{"formula": "C1 Cd2 O4", "sg": "No. 62", "xc": "r²SCAN", "bulk modulus [GPa]": 79}